{"compound": "C2H4N4", "space_group": "Cc", "method": "r2SCAN+D3(BJ)", "theoretical bandgap energy [eV]": 5.59}
{"compound": "ZnAg2SiS2Te2", "space_group": "Fmm2", "method": "HSE06 hybrid DFT", "theoretical bandgap energy [eV]": 0.72}
{"compound": "rutile stannic oxide", "space_group": "P42/mnm", "method": "QSGW", "theoretical bandgap energy [eV]": 4.08, "expt.": "band gap 3.47 eV (298 K)"}
{"compound": "C9Cl5N", "space_group": "P-1", "method": "rVV10", "theoretical bandgap energy [eV]": 2.26}
{"compound": "Ni3CuIn2", "space_group": "P3m1", "system": "on the lattice of Au3CuIn2", "method": "optB88-vdW", "theoretical bandgap energy [eV]": 0.00}
{"compound": "ZrSn2SSe5", "space_group": "P3m1", "method": "mTASK", "theoretical bandgap energy [eV]": 1.47}
{"compound": "MgMoN2", "space_group": "P63/mmc", "system": "-0.5% uniaxial strain along [11-20]", "method": "TASK", "theoretical bandgap energy [eV]": 0.93}
{"compound": "Zn7Cu", "space_group": "Fmmm", "system": "-3% biaxial strain in the (010) plane", "method": "r2SCAN meta-GGA", "theoretical bandgap energy [eV]": 0.00}
{"compound": "Si2H7NS", "space_group": "Cc", "system": "(001) biaxial strain, ε_∥ = +1.5%, ε_⊥ = 0", "method": "DD-r2SCANH", "theoretical bandgap energy [eV]": 5.25}
{"compound": "Bi2ScKO6", "space_group": "R3", "system": "ordered R3 structure with 25% unlike-atom pairs", "method": "sX-LDA", "theoretical bandgap energy [eV]": 3.02}
{"compound": "Pt3MoSi5", "space_group": "P3m1", "method": "r2SCAN+rVV10", "theoretical bandgap energy [eV]": 0.00}
{"compound": "InLaS2", "space_group": "R-3m", "method": "r2SCANh", "theoretical bandgap energy [eV]": 2.33}